Q: What does ωB97M-V/SMD//B3LYP-D4 give for the aqueous-phase oxidation of the germanium–silicon bond in Ge(OH)3-SiH3 (a model cluster for SiGe) using H2O2 as the oxidant along with HCl (3 additional explicit water molecules, 1 M preassociated etchant, stepwise oxidation) (remark: this method missed its lab check; no saddle was found, so a constrained structure stands in for it)?
A: The electronic energy of the first transition state relative to the separated reactants (Si-O forms, Ge-Si breaks and H transfer) is -24.6 kJ/mol and the ΔE_el of the Si–O bond-breaking transition state TS3 vs. separated reactants is -57.3 kJ mol⁻¹.

Q: What does ωB97M-V/SMD//B3LYP-D4 give for the aqueous cleavage of the Si-H bond of SiH(GeH3)2-H (a cluster model of SiGe) by NH2O⁻ (3 further explicit waters, etchant at 1 mol/L, associative path) (remark: this method missed its lab check; no saddle was found, so a constrained structure stands in for it)?
A: The E_el(TS1, Si-O formation) − E_el(separated reactants) is -19.6 kJ mol⁻¹.